DFT results

PBEsol gives the band of the C-H stretch of CH bonded to two C and Ru (5 modes per cell) at the reacting site before the step O-Ru(C5H5)* + HCOOH → O-Ru(O2CH)* + CpH (earlier: RuCp2 binds at O-H and loses Cp as CpH) on α-cristobalite SiO2(101) with 4.9 single silanols per nm² (1.6 nm² cell) (remark: such values missed their lab check in r2SCAN+rVV10) an intensity-weighted mean harmonic frequency of 3128 cm-1.